Calculated properties

Within r2SCAN-L, PtAgIr6 (P4/mmm) is found to have an enthalpy of formation of 0.27 eV atom⁻¹.

Within GGA-PBEsol, AuCdAlTe₃ (Cm, no. 8) is found to have an enthalpy of formation of -0.27 eV atom⁻¹.

Within HSE06, Ni₇SnAl₄ (P-3m1, no. 164) is found to have an enthalpy of formation of -0.44 eV atom⁻¹.

Within SevenNet-l3i5 (machine-learned potential), Co₂Pt₂Ni₃ (Cm, no. 8) is found to have an enthalpy of formation of -0.06 eV atom⁻¹.